Simulation summary

[WC] TiNbN₂ (I4₁/amd): theoretical band gap = 0.00 eV
[DFT (PBEsol)] In6GaAlAs8 (R3m) (remark: without LO-TO splitting): highest zone-center phonon = 352 cm-1